| Formula | Symmetry | Functional | Energy of formation [eV/atom] |
|---|---|---|---|
| ordered In0.625Ga0.375Bi | C2/m, No. 12 | DFT-PBEsol | 0.08 |